RPBE+D3 run on Ga2AlSbN2As2 (space group P3m1) finished: volume = 18.0 Å³ per atom
GGA-PBE run on Na3As-type rubidium arsenide (space group P63/mmc), under biaxial strain of +2% in the (0001) plane finished: strain normal to the (0001) plane = -0.604 %